r2SCAN+rVV10 and r2SCAN gives InAl4Sb5 in Imm2, #44 (remark: signs depend on the cell's orientation) a piezoelectric coefficient e15 of 0.09 C/m2, a piezoelectric coefficient e24 of -0.07 C/m2, a piezoelectric coefficient e31 of 0.08 C/m2, a piezoelectric coefficient e32 of -0.09 C/m2 and a piezoelectric coefficient e33 of 0.00 C/m2. r2SCAN predicts that lead (Pb) in Fm-3m, #225 has a Fermi velocity v_F (rms) of 1.46 ×10⁶ m/s, a logarithmic moment ω_ln of the Eliashberg function of 4.7 meV, a λ-weighted rms phonon frequency √⟨ω²⟩ of 5.3 meV, an EPC constant λ × second moment of the phonon energy ⟨ω²⟩ of 45 meV², a phonon energy at which the cumulative electron-phonon coupling λ(ω) reaches half its total of 4.5 meV and a ħω_max of 8.4 meV.